Computed values

r2SCAN run on SnSi6C (space group #156) finished: lowest ω_opt(Γ) (< 0 if imaginary) = 54.10 cm-1
r2SCAN run on Sr2AuP (space group Fm-3m) (remark: without LO-TO splitting) finished: highest-frequency Γ mode without LO–TO splitting = 152 cm-1
OFR2 run on Mg2Zr2Hg (space group #139) finished: volume = 21 A^3/atom
r2SCAN run on Cs2NaAlF6 (space group #225) finished: density = 4.511 g/cm³, mean nearest-neighbor separation = 2.142 Å, cell length a = 8.585 Å, average distance from the Cs site to its 12 nearest neighbors = 3.051 Å [lab value: a = 8.628 Å (cubic elpasolite, high-pressure form)]